Calculated properties

## Ba$_3$Ge$_2$N$_6$Sr$_2$ [C2/c, monoclinic]
r²SCAN with the gap of HSE06, with independent particles results
thin-film extinction coefficient (k) at λ = 193 nm: 1.26
film refractive index at 193 nm: 2.32

## SnTbZn [P6$_3$/mmc, hexagonal]
r²SCAN, with independent particles results
thin-film extinction coefficient (k) at λ = 193 nm: 2.35
film refractive index at 193 nm: 1.05
thickness for OD 3 at 193 nm: 47 nm

## BiHf$_3$ [Pm-3n, cubic]
r²SCAN, with independent particles results
thin-film extinction coefficient (k) at λ = 193 nm: 2.36
film refractive index at 193 nm: 1.73
thickness for OD 3 at 193 nm: 45 nm

## O$_6$Sn$_3$W [P2$_1$/m, monoclinic]
r²SCAN with the gap of HSE06, with independent particles results
thin-film extinction coefficient (k) at λ = 193 nm: 1.12
film refractive index at 193 nm: 2.32

## CuGe3N4 [Aea2]
r²SCAN+rVV10 with the gap of HSE06, with independent particles results
thin-film extinction coefficient (k) at λ = 193 nm: 0.98
film refractive index at 193 nm: 2.56

## GeMn$_2$O$_6$ [P4$_2$/mnm, tetragonal]
r²SCAN+U with the gap of HSE06, with independent particles results
thin-film extinction coefficient (k) at λ = 193 nm: 1.81
film refractive index at 193 nm: 2.18

## ordered Ba$_2$GaTa$_{0.125}$Nb$_{0.875}$O$_6$ [I4mm, tetragonal]
r²SCAN with the gap of HSE06, with independent particles results
thin-film extinction coefficient (k) at λ = 193 nm: 1.15
film refractive index at 193 nm: 2.34

## MnO$_5$Ti$_2$ [Cmcm, orthorhombic]
r²SCAN+U with the gap of HSE06, with independent particles results
thin-film extinction coefficient (k) at λ = 193 nm: 1.16
film refractive index at 193 nm: 2.17

## r-BN [R3m]
r²SCAN with the gap of HSE06, with independent particles results
thin-film extinction coefficient (k) at λ = 193 nm: 0.85
film refractive index at 193 nm: 2.95

## Ni2Pd5 [I4/mmm]
r²SCAN, with independent particles results
thin-film extinction coefficient (k) at λ = 193 nm: 1.65
film refractive index at 193 nm: 0.94

## Bi$_2$O$_4$Sr [R-3m, rhombohedral]
r²SCAN with the gap of HSE06, with independent particles results
thin-film extinction coefficient (k) at λ = 193 nm: 1.12
film refractive index at 193 nm: 2.10

## B$_4$FeW$_4$ [C2/m, monoclinic]
r²SCAN, with independent particles results
thin-film extinction coefficient (k) at λ = 193 nm: 2.36
film refractive index at 193 nm: 2.26
thickness for OD 3 at 193 nm: 44 nm